DFT results

Within HSE06 hybrid DFT, LaPtGe2Si (space group I4mm) (on the lattice of LaNiGe2Si) is found to have a DOS within ~0.2 eV of EF of 0.212 states/eV per atom.
Within HSE06 hybrid DFT, Ta2Si3C5 (space group P3m1) is found to have a DOS within ~0.2 eV of EF of 0.237 states/eV per atom.
cubic FeMn2Si (space group F-43m) was studied in DFT-LDA (remark: not the ground state; doubtful), where its DOS within ~0.2 eV of EF equals 0.500 states/eV per atom, its mean Fermi speed equals 1.566 10⁵ m/s, its spin polarization near EF equals 71.98 % and its largest on-site spin moment equals 2.498 μB.
orthorhombic MoTaB2 (space group Amm2) was studied in DFT-LDA, where its DOS within ~0.2 eV of EF equals 0.369 states/eV per atom and its mean Fermi speed equals 5.704 10⁵ m/s.
hexagonal Al3MnTiHf2 (space group P6mm) (ε_[11-20] = +2%, uniaxial) was studied in r2SCAN meta-GGA (remark: doubtful), where its DOS within ~0.2 eV of EF equals 0.457 states/eV per atom, its spin polarization near EF equals 35.84 %, its largest on-site spin moment equals 3.437 μB, its E_strained − E_unstrained equals 3.656 meV/atom and its σ (uniaxial, tension positive) equals 3.327 GPa.
tetragonal IrLaYSr2 (space group P4/mmm) was studied in WC, where its DOS within ~0.2 eV of EF equals 1.033 states/eV per atom.
AgZn4 (space group C2/m) was studied in DFT (PBEsol), where its DOS within ~0.2 eV of EF equals 0.275 states/eV per atom, its ħω_p (directional average) equals 8.511 eV and its orientation-averaged ρλ product equals 9.004 10⁻¹⁶ Ω m².
Within DFT (PBEsol), cubic GaTi6Sb (space group Pm-3) is found to have a DOS within ~0.2 eV of EF of 1.469 states/eV per atom, a GH of 51.80 GPa, a Hill Young's modulus EH of 136.8 GPa, a second-order elastic constant C11 of 222.7 GPa, a second-order elastic constant C12 of 79.01 GPa and a second-order elastic constant C44 of 41.51 GPa.
Within BEEF-vdW, tetragonal Ag3SbTe4 (space group I-42m) is found to have a DOS within ~0.2 eV of EF of 0.274 states/eV per atom.
tetragonal Rh4TiTa3 (space group I4/mmm) was studied in MS1, where its DOS within ~0.2 eV of EF equals 0.838 states/eV per atom.
Within r2SCAN+SOC, Zr2InN (space group P63/mmc) (+1.5% biaxial strain in the (0001) plane, other dimensions held) is found to have a DOS within ~0.2 eV of EF of 0.426 states/eV per atom, an E_strained − E_unstrained of 7.759 meV/atom and a mean biaxial stress (tension positive) of 4.559 GPa.
InAlSn2 (space group P4/mmm) was studied in rev-vdW-DF2, where its DOS within ~0.2 eV of EF equals 0.461 states/eV per atom.
CaAg2GeSi (space group I4mm) was studied in r2SCAN meta-GGA, where its DOS within ~0.2 eV of EF equals 0.274 states/eV per atom, its ħω_p (directional average) equals 5.446 eV, its in-plane Drude plasma frequency equals 5.035 eV, its c-axis Drude plasma frequency equals 6.188 eV, its orientation-averaged ρλ product equals 15.48 10⁻¹⁶ Ω m² and its product of resistivity and electron mean free path in the ab plane equals 18.17 10⁻¹⁶ Ω m².
Within DFT-LDA, 1T-silicon ditelluride ((0001) plane strained biaxially by +2.4%, remaining dimensions unchanged) is found to have a DOS within ~0.2 eV of EF of 0.514 states/eV per atom, a mean Fermi speed of 4.686 10⁵ m/s, an E_strained − E_unstrained of 11.79 meV/atom and a mean biaxial stress (tension positive) of 2.938 GPa.
Within TPSS, rocksalt scandium monoselenide is found to have a DOS within ~0.2 eV of EF of 0.612 states/eV per atom and a mean Fermi speed of 6.556 10⁵ m/s.
Within DFT (PBEsol), cubic ZnNiPtHf (space group F-43m) (+1% biaxial strain parallel to (111)) is found to have a DOS within ~0.2 eV of EF of 0.563 states/eV per atom, a mean Fermi speed of 5.121 10⁵ m/s, an E_strained − E_unstrained of 2.443 meV/atom and a mean biaxial stress (tension positive) of 2.610 GPa.
Pb5C4Ge (space group I-4m2) was studied in MS-B86bl, where its DOS within ~0.2 eV of EF equals 0.132 states/eV per atom.
Within revTPSS, LiAlGe (space group F-43m) is found to have a DOS within ~0.2 eV of EF of 0.033 states/eV per atom.
Within DFT (PBEsol), MgNiP (space group P-6m2) is found to have a DOS within ~0.2 eV of EF of 0.400 states/eV per atom, a mean Fermi speed of 7.053 10⁵ m/s, a GH of 47.22 GPa, a Hill Young's modulus EH of 123.4 GPa, a second-order elastic constant C11 of 256.5 GPa and a second-order elastic constant C12 of 123.5 GPa.
Within DFT (PBEsol), hexagonal Au3W (space group P6_3/mmc) is found to have a DOS within ~0.2 eV of EF of 0.886 states/eV per atom.
tetragonal CrTi4 (space group I4/m) ((001) plane strained biaxially by +3%, remaining dimensions unchanged) was studied in BLYP, where its DOS within ~0.2 eV of EF equals 1.458 states/eV per atom, its E_strained − E_unstrained equals 21.24 meV/atom and its mean biaxial stress (tension positive) equals 6.386 GPa.
Within r2SCAN+D3(BJ), tetragonal Cu2V3 (space group I4/mmm) (at 9 GPa) is found to have a DOS within ~0.2 eV of EF of 0.657 states/eV per atom.
Within SOGGA, rhombohedral HfPd3Se5 (space group R3) is found to have a DOS within ~0.2 eV of EF of 0.251 states/eV per atom.
Within r2SCAN meta-GGA, LaScS2 (space group R3m) is found to have a DOS within ~0.2 eV of EF of 0.323 states/eV per atom, a ħω_p (directional average) of 2.449 eV, an in-plane Drude plasma frequency of 2.712 eV, a c-axis Drude plasma frequency of 1.813 eV, an orientation-averaged ρλ product of 36.40 10⁻¹⁶ Ω m² and a product of resistivity and electron mean free path in the ab plane of 30.84 10⁻¹⁶ Ω m².
Within DFT (PBEsol), orthorhombic TiNbC (space group Pmmn) is found to have a DOS within ~0.2 eV of EF of 0.598 states/eV per atom, a ħω_p (directional average) of 4.255 eV and an orientation-averaged ρλ product of 11.18 10⁻¹⁶ Ω m².
tetragonal In4AuNi (space group P4/mmm) was studied in DFT-LDA, where its DOS within ~0.2 eV of EF equals 0.379 states/eV per atom.
Within HSE06 hybrid DFT, Nb2W2CN3 (space group Pmm2) (on the lattice of V2W2CN3) is found to have a DOS within ~0.2 eV of EF of 0.201 states/eV per atom.
monoclinic AlB3NAs3 (space group Pm) was studied in DFT (PBEsol), where its DOS within ~0.2 eV of EF equals 0.235 states/eV per atom.
tetragonal W3Si4 (space group I4/mmm) was studied in WC, where its DOS within ~0.2 eV of EF equals 0.172 states/eV per atom.
Ag2CuRu (space group P4mm) was studied in DFT-LDA, where its DOS within ~0.2 eV of EF equals 0.952 states/eV per atom and its mean Fermi speed equals 3.453 10⁵ m/s.
monoclinic Sc4PAsBi2 (space group P2/m) (+5.4% shear deformation between [010] and [001]) was studied in r2SCAN meta-GGA, where its DOS within ~0.2 eV of EF equals 0.226 states/eV per atom, its E_strained − E_unstrained equals 10.38 meV/atom and its stress in shear equals 2.621 GPa.
HfTa2N (space group P4/nmm) was studied in r2SCAN+D3(BJ), where its DOS within ~0.2 eV of EF equals 0.602 states/eV per atom.